First-principles data

Task: estimate the EAM (force field) result for W₅Mo₇ (1 0 0) in C2/m (20.0 Å film).
Answer: surface energy γ 2.4 J/m²

Q: What does HSE give for tetragonal CeC₂ (1 1 0) in I4/mmm (15.7 Å film) (remark: doubtful: it includes the strain energy of another functional's geometry)?
A: The surface energy γ is 0.8 J/m².

Task: estimate the WC result for Mn₂Sn₃O₈ (1 1 0) in C2/m (10.5 Å film) (remark: doubtful: it includes the strain energy of another functional's geometry).
Answer: surface energy γ 1.1 J/m²

Task: estimate the MACE-MPA-0+D3(BJ) (machine-learned potential) result for Cd₃SeTe₂ (0 1 0) in Cc (13.5 Å film).
Answer: surface energy γ 0.4 J/m²

Q: What does r2SCAN+rVV10 give for the (11-20) surface of Sr2PdCuAs2 in P-6m2 (4.2 Å film)?
A: The surface energy γ is 1.1 J/m².

Task: estimate the r2SCAN+rVV10 result for Nb₂NiGe₂ (1 0 0) in C2/m (8.6 Å film).
Answer: surface energy γ 2.2 J/m²

Q: What does PET-OMAD-S (machine-learned potential) give for BaPt₂AsSb (0 1 0) in P2₁/m (9.3 Å film) (remark: doubtful: the cells may differ in a second way, such as a distortion that only some of them made, so their differences needn't come from the stated change)?
A: The surface energy γ is 0.7 J/m².

Task: estimate the r²SCAN result for NbAsO₅ (1 0 0) in P4/n (16.5 Å film).
Answer: surface energy γ 1.2 J/m²

Task: estimate the GGA-PBEsol result for Li₆UO₆ (101̄1) in R3̄m (15.5 Å film).
Answer: surface energy γ 0.5 J/m²

Q: What does GGA-PBEsol give for Li₂CaBr₄ (1 1 0) in C2/m (8.1 Å film)?
A: The surface energy γ is 0.2 J/m².

Task: estimate the r²SCAN result for VPd₂ (1 0 0) in Immm (9.4 Å film) (remark: doubtful: it includes the strain energy of another functional's geometry).
Answer: surface energy γ 2.2 J/m²

Q: What does MACE-MPA-0 (machine-learned potential) give for IrCo₄Ni₂ (112̄0) in R3m (6.3 Å film)?
A: The surface energy γ is 2.4 J/m².